DFT results

Task: estimate the r²SCAN+rVV10 result for the band of the Si-O stretch of OH bonded to Si (one mode per cell) at the reacting site after the step O-SiMe3* + GaMe3 → O-GaMe2* + SiMe4 (earlier: SiMe3(NMe2) binds at O-H and loses NMe2 as HNMe2) on α-cristobalite SiO2(101) with 4.9 single silanols per nm² (1.6 nm² cell) (remark: the product may have lower forms).
Answer: mean length of the bonds involved in the stretch 1.627 Å, Cartesian harmonic force constant k coupling the two atoms along their bond 26.4 eV/Å² and contrib. of named motion to band 79 %